compound	symmetry	theory	result
C9H10CuN6O	P-1	r2SCAN+rVV10	magnetisation 0.046 T
Ge1 Sb6 Zr10	P-31m	r²SCAN	states at Fermi level with spin-orbit coupling 0.55 per eV per atom
C1 F5 Mn1 O3 Sr2	P21/c	r2SCAN+U	electrons per atom (filled shells, Mn 3d) 4.8; band centre from the valence band top (filled shells, Mn 3d) -3.76 eV; electrons per atom (filled shells, C 2p) 1.4; band centre from the valence band top (filled shells, C 2p) -6.46 eV; electrons per atom (filled shells, O 2p) 4.8; band centre from the valence band top (filled shells, O 2p) -3.65 eV
CaCu5	R32	r²SCAN	colour CIELAB (L*) 76; colour CIELAB (a*) 5; colour CIELAB (b*) 0.00; colour CIELAB (C*) 5
Cu5 Mg3	Cmmm	r²SCAN	absorption of a small sphere in water (400 to 700 nm) 19 μm²/μm³; absorption of a small sphere in water (700 to 1350 nm) 1.5 μm²/μm³
As4 S3 Y8	C2/m	r²SCAN	mean Bader charge (Y) 1.62 e; mean Bader charge (As) -1.99 e; mean Bader charge (S) -1.66 e
Fe1 K1 O9 S2	P21/m	r2SCAN+U	hole mass (along b) 3.2 m_e
Ni5Cu	P-6m2	r²SCAN	volume 11 Å³ per atom